DFT results

| crystal | theory | remark | result |
|---|---|---|---|
| I4/mmm MoSi2(001) on I4/mmm Ba2ZnN2(001) | r2SCAN+rVV10 | - | shortest distance across 3.26 Å; interface dipole 2.89 eV |
| TiCr₂/cadmium sulfide (101̄0) interface | r2SCAN with HSE06 band edges | this method failed its lab check | electron barrier 0.31 eV; hole barrier 1.85 eV |
| aluminum antimonide electrode on silica | r2SCAN with HSE06 band edges | a learned potential made the glass; doubtful | hole barrier 4.946 eV |
| lead(100) grown on copper zinc germanium selenide (001) | r2SCAN+rVV10 | - | shortest distance across 2.75 Å; interface dipole -0.58 eV |
| gallium nitride covered by Hf₀.₄Ti₀.₆O₂ | dielectric-dependent PBE0 | a learned potential made the glass | theoretical insulator gap 4.914 eV |
| ZrOs/gallium phosphide (001) interface | r2SCAN with HSE06 band edges | this method failed its lab check | electron barrier 0.88 eV; hole barrier 1.36 eV |
| MoPt₂Si₃/silicon(001) interface | r2SCAN with HSE06 band edges | this method failed its lab check | electron barrier 0.72 eV; hole barrier 0.40 eV |
| yttrium(0001)/scandium nitride (001) (rock salt structure) interface | r2SCAN+rVV10 with HSE06 band edges | - | electron barrier -0.49 eV |